polar Pca2_1 Hf0.5Zr0.5O2(001) slab between the O faces of two RuO2(100) electrodes shorted together, 8 cation planes thick, ordered alloy, rutile RuO2 strained to fit the film, abrupt single-domain model, polarization counted from cubic fluorite, with 1 O added for each outermost cation at its top interface, polarized away from the top interface, at the interface that the polarization points away from
functional: r2SCAN+rVV10
remark: not checked against measurements; the film reconstructed here
density of atomic contacts across the interface between film-side Zr and electrode-side Ru: 5.0 per nm²
shortest Zr(film)–Ru(electrode) distance: 3.26 Å
mean contact distance d(Zr_film–Ru_electrode): 3.35 Å
density of atomic contacts across the interface between film-side Hf and electrode-side Ru: 3.8 per nm²
shortest Hf(film)–Ru(electrode) distance: 3.42 Å
mean contact distance d(Hf_film–Ru_electrode): 3.60 Å